Computed values

Q: What does SevenNet-l3i5 (machine-learned potential) give for α-quartz silica?
A: The energy difference ΔE with respect to the C2/c phase is -0.95 meV per atom.